Simulation summary

Q: What does GGA-PBEsol give for Ti₂Mn₂Ir₂AlGe [#115]?
A: The energy of formation is -0.65 eV per atom.

Task: estimate the HSE result for ZrPdSi [Pnma] (remark: doubtful: it includes the strain energy of another functional's geometry).
Answer: energy of formation -1.16 eV per atom

Q: What does PET-OMat-S (machine-learned potential) give for Ca₂Cu [#62]?
A: The energy of formation is -0.07 eV per atom.

Q: What does AM05 give for La₃RhTe₂ [#139] (remark: doubtful: it includes the strain energy of another functional's geometry)?
A: The energy of formation is -1.17 eV per atom.

Q: What does GGA-PBEsol give for Sn3CdS2Se2 [R-3m]?
A: The energy of formation is -0.45 eV per atom.

Task: estimate the r²SCAN result for Ag₃CuSe₂ [#166].
Answer: energy of formation 0.01 eV per atom

Q: What does PET-OMat-S (machine-learned potential) give for Ca₄Ir₂TiPtN₄ [#69]?
A: The energy of formation is -0.79 eV per atom.

Q: What does PET-OMat-S (machine-learned potential) give for SiCP2 [P1]?
A: The energy of formation is 0.22 eV per atom.